First-principles data

Q: What does r2SCAN+rVV10 give for Y2MnFe in #160?
A: The real dielectric function ε1(633 nm) is 0.01 and the ε″(633 nm) is 16.

Q: What does r2SCAN give for Mg2Ir3Ga2 in #166?
A: The real dielectric function ε1(633 nm) is -9.5 and the ε″(633 nm) is 19.

Task: estimate the r2SCAN result for SrAl2Si2 in P63/mmc.
Answer: real dielectric function ε1(633 nm) 18 and ε″(633 nm) 7.4

Task: estimate the r2SCAN result for IrGa2Al6 in #189.
Answer: real dielectric function ε1(633 nm) 5.8 and ε″(633 nm) 40

Q: What does r2SCAN give for ErNi2Si2 in #139?
A: The real dielectric function ε1(633 nm) is -2.0 and the ε″(633 nm) is 9.8.

Q: What does r2SCAN+rVV10 give for CaY2ScBi4 in #10?
A: The real dielectric function ε1(633 nm) is 4.9 and the ε″(633 nm) is 11.

Q: What does r2SCAN give for HfNiGa2 in #107?
A: The real dielectric function ε1(633 nm) is 8.3 and the ε″(633 nm) is 23.

Task: estimate the r2SCAN result for MoPd3Pt4 in I4/mmm.
Answer: real dielectric function ε1(633 nm) -17 and ε″(633 nm) 27

Q: What does r2SCAN give for PtAg in #59?
A: The real dielectric function ε1(633 nm) is -9.7 and the ε″(633 nm) is 14.

Q: What does r2SCAN give for Ca6In2ON in #225?
A: The real dielectric function ε1(633 nm) is 4.8 and the ε″(633 nm) is 3.0.

Q: What does r2SCAN give for La4Ag3 in #139?
A: The real dielectric function ε1(633 nm) is -6.6 and the ε″(633 nm) is 19.

Task: estimate the r2SCAN result for YGa in #221.
Answer: real dielectric function ε1(633 nm) -3.1 and ε″(633 nm) 31

Task: estimate the r2SCAN result for Cr4ZnGaC2 in #187.
Answer: real dielectric function ε1(633 nm) -1.6 and ε″(633 nm) 20

Task: estimate the r2SCAN result for Au2Zn2Al in #59.
Answer: real dielectric function ε1(633 nm) -19 and ε″(633 nm) 10

Task: estimate the r2SCAN result for Pd9AuSb2 in #123.
Answer: real dielectric function ε1(633 nm) -8.2 and ε″(633 nm) 26

Q: What does r2SCAN give for CaRu2Sb2 in #139?
A: The real dielectric function ε1(633 nm) is 4.7 and the ε″(633 nm) is 17.